Simulation summary

Ba3Hf2O7 (I4/mmm), +1.5% biaxial strain in the (100) plane, other dimensions held
functional: DFT-r2SCAN
static εr: 35.8